Q: What does rev-vdW-DF2 give for an ultrathin sheet of NbS2 (parallel bilayer, S-on-S stacking)?
A: The lattice constant a is 3.324 Å, the mean distance to the nearest neighbour is 2.476 Å, the height between the outermost atoms is 9.634 Å and the spacing of the two layers' centres is 6.497 Å.